untwisted double-layer MoS2 with staggered AbA BcB stacking order, atomic planes listed from the bottom, A/B/C for anions and a/b/c for cations by LDA (remark: not checked against measurements) -> interlayer spacing between the facing atomic planes 2.889 Å, electrostatic potential step (vacuum above minus below) -84.1 mV, interlayer shear mode of rigid layers 26.0 cm-1, interlayer breathing mode of rigid layers 37.8 cm-1, splitting of the top two valence bands at K 93 meV, mean electrostatic potential at the upper layer's atoms minus the lower's -81.6 mV
AcBbA BcCaB-stacked α-In2Se3 bilayer with the fourfold-coordinated sides facing inward, 2 GPa out-of-plane compression, bottom-to-top site notation, anions capitalized by optB86b-vdW (remark: not checked against measurements; a layer's own planes slip at some shifts, so it may keep its form only by symmetry; sensitive to the choice of valence shells) -> interlayer spacing between the facing atomic planes 2.731 Å
R-type (parallel) bilayer InSe with the stacking sequence AbbA BccB, 1 GPa out-of-plane compression, bottom-to-top site notation, anions capitalized by optB86b-vdW (remark: not checked against measurements; sensitive to the choice of valence shells) -> interlayer spacing between the facing atomic planes 2.841 Å
an antiparallel bilayer of PtSe2 in AbC AcB stacking, at -4% biaxial strain, sites lettered from the bottom, anions in capitals by r²SCAN+rVV10 (remark: not checked against measurements) -> interlayer spacing between the facing atomic planes 3.136 Å, electrostatic potential step (vacuum above minus below) 64.1 mV, interlayer shear mode of rigid layers 14.5 cm-1, interlayer breathing mode of rigid layers 23.1 cm-1, mean electrostatic potential at the upper layer's atoms minus the lower's 56.1 mV, electron transfer from the lower layer to the upper -1.94 ×10¹² cm⁻²